Simulation summary

- gaseous NO, name: nitric oxide: ωB97M-V//ωB97X-D3(BJ) (remark: not checked against measurements) ionisation energy (vertical) 9.86 eV, adiabatic ionization energy (AIE) 9.35 eV, vertical photodetachment energy of the anion 0.63 eV
- gaseous Hf(NH2)4, name: tetraamidohafnium: r2SCAN-D4//ωB97X-D3(BJ) (remark: not checked against measurements) ionisation energy (vertical) 8.16 eV, adiabatic ionization energy (AIE) 7.88 eV
- gaseous Rh(OMe)3, name: trimethoxorhodium: r2SCAN-D4//ωB97X-D3(BJ) (remark: not checked against measurements) ionisation energy (vertical) 8.03 eV, adiabatic ionization energy (AIE) 7.60 eV, vertical EA 0.49 eV, EA_ad 1.60 eV, vertical photodetachment energy of the anion 2.19 eV
- gaseous HNO, name: nitroxyl: PBE0-D3(BJ)//ωB97X-D3(BJ) (remark: not checked against measurements) ionisation energy (vertical) 10.43 eV, adiabatic ionization energy (AIE) 10.01 eV, EA_ad 0.52 eV, vertical photodetachment energy of the anion 0.99 eV